Computed values

The reaction [C6H5N]H* + AlH3(NMe3) → [C6H5N]AlH2(NMe3)* + H2 (AlH3(NMe3) = trihydrido(trimethylamine)aluminium) at a full inhibitor layer of aniline (bound by aniline → C6H6N* + ½ H2; 4.5 per nm²) on bare TiN(100) slab (1.78 nm² cell) was studied in optB88-vdW//r2SCAN+rVV10 (remark: not checked against measurements), where its transition-state energy referenced to the reactants at infinite separation equals 1.87 eV, its reaction energy from the separated reactants to the adsorbed products equals 0.90 eV and its reaction energy including product desorption, relative to the separated reactants equals 0.66 eV.

The reaction Hf(MeCp)2Me2 → C14H19Hf* + H* (by C-H scission; Hf(MeCp)2Me2 = dimethylbis(methylcyclopentadienyl)hafnium) at a full inhibitor layer of acetic acid (bound by AcOH → C2H3O2* + ½ H2; 7.4 per nm²), less one molecule per cell, on bare tungsten(110) (1.48 nm² cell) was studied in r2SCAN+rVV10, where its Bader atomic charge of the W atom taking part in the reaction, at the transition state equals 0.15 e, its Bader atomic charge of the C atom taking part in the reaction, at the transition state equals -0.07 e and its Bader atomic charge of the H atom taking part in the reaction, at the transition state equals -0.19 e.

(cyclopentadienyl)tris(dimethylamido)hafnium adsorbed on a full inhibitor layer of octylphosphonic acid (bound by OctPO3H2 + NH2* → PC8H18O3* + NH3; 4.3 per nm²), less one molecule per cell, on amorphous Si3N4 surface with 4.3 NH2 nm⁻² and 4.3 NH nm⁻² (1.16 nm² cell) was studied in transition-state theory on HSE06-D3(BJ)//r2SCAN+rVV10 (remark: not checked against measurements; one patch of a glass that a learned potential made; the reference layer relaxed to a lower form; the slab has a lower form; with estimated vibrations), where its lg(k_des/s⁻¹), molecular desorption, T = 150 °C equals 12.2.

Within transition-state theory on HSE06-D3(BJ)//r2SCAN+rVV10, tetrakis(dimethylamido)hafnium adsorbed on a full inhibitor layer of phenylphosphonic acid (bound by PhPO3H2 + OH* → PC6H5O3* + H* + H2O; 3.3 per nm²), less one molecule per cell, on amorphous HfO2 with 6.7 OH per nm² (1.19 nm² cell, gas at 10 Pa) (remark: not checked against measurements; one patch of a glass that a learned potential made; with estimated vibrations) is found to have a log10 of the equilibrium fractional coverage by the intact molecule at 250 °C, ignoring reactions of -6.4.

Within transition-state theory on rev-vdW-DF2//r2SCAN+rVV10, the reaction RuO4 → RuO3* + O* at a full inhibitor layer of 1-hexyne (bound by BuCCH → C6H9* + ½ H2; 6.3 per nm²) on bare ruthenium(0001) (1.57 nm² cell, gas at 10 Pa) (remark: not checked against measurements; a higher saddle may lie on the way; from a constrained structure, not a true saddle; other bonds change too; the adsorbed precursor is ionized, so this holds only at about one per cell; the top may be a constrained point on the way into the layer; the top of the way in, as none of the reaction's own was located; with estimated vibrations) is found to have a log10(net TOF / s⁻¹) at 150 °C, without competing reactions of -28.6, a log10(net TOF / s⁻¹) at 250 °C, without competing reactions of -23.0 and a log10(net TOF / s⁻¹) at 350 °C, without competing reactions of -19.2.

Within transition-state theory on ωB97M-V//r2SCAN+rVV10, the reaction O-H* + Al(iBu)3 → O-Al(iBu)2* + isobutane (Al(iBu)3 = triisobutylaluminium) at a full inhibitor layer of (dimethylamino)trimethylsilane (bound by SiMe3(NMe2) + H* → SiC3H9* + C2H7N; 2.8 per nm²) on amorphous SiO2 with 4.1 OH per nm² (1.45 nm² cell, gas at 10 Pa) (remark: not checked against measurements; one patch of a glass that a learned potential made; the slab has a lower form; with estimated vibrations) is found to have an activation energy for reaction out of the adsorbed state from the Arrhenius equation at 250 °C of 1.56 eV, a log10[k(250 °C)/s⁻¹] for the adsorbed precursor state reacting of -3.4, a common logarithm of the rate coefficient for the reverse process (per second) at 250 °C of -15.7, an Arrhenius activation energy for product desorption into the gas phase at 250 °C of 0.35 eV, a 250 °C desorption rate constant of the gaseous product, as log10(k/s⁻¹) of 11.9 and a lg of the reactive collision probability at the surface at 250 °C of -16.0.

The reaction [C4H9S]* + Co(CO)3(NO) → [C4H9S]Co(CO)2(NO)* + CO at a full inhibitor layer of butanethiol (bound by BuSH → C4H9S* + ½ H2; 6.1 per nm²) on bare copper(111) (1.48 nm² cell) was studied in r2SCAN+rVV10 (remark: not checked against measurements; from a constrained structure, not a true saddle), where its transition-state energy referenced to the reactants at infinite separation equals 3.20 eV and its energy barrier with respect to the adsorbed state equals 3.52 eV.

The reaction Ru(dmbd)(CO)3 → Ru(dmbd)(CO)2* + CO (Ru(dmbd)(CO)3 = tricarbonyl(2,3-dimethylbutadiene)ruthenium) on amorphous InGaZnO4 with 6.9×10¹⁴ OH/cm² (1.16 nm² cell) was studied in HSE06-D3(BJ)//r2SCAN+rVV10 (remark: not checked against measurements; one patch of a glass that a learned potential made; the slab has a lower form), where its reaction energy from the separated reactants to the adsorbed products equals 0.05 eV, its reaction energy including product desorption, relative to the separated reactants equals 0.35 eV and its reaction energy for desorption of the gaseous product equals 0.31 eV.

RuO4 adsorbed on (110)-oriented silicon terminated with one hydrogen per topmost surface atom (1.25 nm² cell, gas at 10 Pa) was studied in transition-state theory on r2SCAN+rVV10 (remark: not checked against measurements; a lower, reacted state exists; an electron probably moves on adsorption), where its log10 of the equilibrium fractional coverage by the intact molecule at 250 °C, ignoring reactions equals -8.3.

Within transition-state theory on r2SCAN+rVV10, H2 adsorbed on AlN(0001), with NH2 on three in four of the top Al atoms and NH3 on the rest, carrying the product of N-H* + Ru(acac)3 → N-Ru(acac)2* + Hacac (1.00 nm² cell, gas at 10 Pa) (remark: not checked against measurements; the polar slab has an unscreened field; the precursor's own reaction is doubtful) is found to have a log10 of the equilibrium fractional coverage by the intact molecule at 250 °C, ignoring reactions of -8.1.

Within transition-state theory on rev-vdW-DF2//r2SCAN+rVV10 (no better than guessing on published processes), the initial uptake of Si3H8 with no inhibitor on unpassivated Ge(100) with a p(2×2) asymmetric-dimer structure compared to a-SiO2 with 4.1 OH sites per square nanometer (precursor at 10 Pa) (remark: this method missed its lab check on sticking probabilities; first steps on ideal surfaces, not a film's selectivity; one patch of a glass that a learned potential made; the slab has a lower form; this approach missed its lab check on selectivity) is found to have a log₁₀ of the uptake rate on bare Ge relative to that on SiO2 (T = 400 °C) of 6.4.

The reaction InCp → In* + C5H5* (InCp = (cyclopentadienyl)indium) at a full inhibitor layer of aniline (bound by aniline → C6H6N* + ½ H2; 2.6 per nm²), less one molecule per cell, on bare molybdenum(110) (1.54 nm² cell) was studied in r2SCAN+rVV10, where its Bader atomic charge of the In atom taking part in the reaction, at the transition state equals 0.37 e.

The reaction O-H* + Hf(NMe2)4 → O-Hf(NMe2)3* + HNMe2 (Hf(NMe2)4 = tetrakis(dimethylamido)hafnium) at a full inhibitor layer of aniline (bound by aniline + OH* → C6H6N* + H2O; 3.3 per nm²), less one molecule per cell, on OH-terminated hexagonal La2O3(0001) at a coverage of 10.0 OH nm⁻² (1.20 nm² cell) was studied in HSE06-D3(BJ)//r2SCAN+rVV10 (remark: not checked against measurements; the slab has a lower form; the surface has many forms, and lower ones may exist), where its transition-state energy referenced to the reactants at infinite separation equals 0.06 eV, its energy barrier with respect to the adsorbed state equals 1.09 eV, its ΔETS, inhibited minus uninhibited surface, each at its best site equals 1.98 eV, its reaction energy from the separated reactants to the adsorbed products equals -0.91 eV and its reaction energy including product desorption, relative to the separated reactants equals -1.16 eV.

The reaction MoCl5 → MoCl4* + Cl* at a full inhibitor layer of bis(dimethylamino)dimethylsilane (bound by SiMe2(NMe2)2 → SiC4H12N* + C2H6N*; 1.3 per nm²) on bare cubic TaN(100), distorted (1.54 nm² cell, gas at 10 Pa) was studied in transition-state theory on optB88-vdW//r2SCAN+rVV10 (remark: not checked against measurements; its electronic state is in doubt; the ideal slab's distortion is peculiar to this cell; the product can fall back, so it assumes a further step that takes 1 s; with estimated vibrations), where its log10(net TOF / s⁻¹) at 250 °C, without competing reactions equals -4.5, its log10(net TOF / s⁻¹) at 400 °C, without competing reactions equals -3.5 and its log10(net TOF / s⁻¹) at 550 °C, without competing reactions equals -2.9.

The reaction O-H* + Ru(EtCp)2 → O-Ru(EtCp)* + EtCpH (Ru(EtCp)2 = bis(ethylcyclopentadienyl)ruthenium) at a full inhibitor layer of 3-hexyne (bound by hexyne + H* → C6H11*; 2.7 per nm²), less one molecule per cell, on amorphous MoO3 with 4.1 × 10¹⁴ OH/cm² (model of Mo native oxide) (1.46 nm² cell) was studied in r2SCAN+rVV10 (remark: an unconfirmed saddle; one patch of a glass that a learned potential made), where its H–C distance between the reacting atoms in the transition state equals 1.45 angstrom, its Ru–O distance between the reacting atoms in the transition state equals 2.04 angstrom, its O–H distance between the reacting atoms in the transition state equals 1.18 angstrom, its smallest of 5 reacting Ru–C interatomic distances at the saddle point equals 2.26 angstrom and its reacting ruthenium–carbon distance at the transition state, longest of 5 equals 3.30 angstrom.